{"compound": "ilmenite-type ZnSnO3", "system": "biaxial ε_∥ = -3%, (0001) plane", "method": "DFT-PBEsol", "lowest optical phonon at the zone centre (negative if imaginary) [cm⁻¹]": 122.3, "mean electronic relative permittivity": 4.687, "long-wavelength refractive index (mean over directions)": 2.165, "birefringence (extraordinary less ordinary index)": -0.038}